Simulation summary

We ran DFT (r2SCAN) on orthorhombic In3SrBa2 [Cmmm] and found that its universal anisotropy index is 1.6.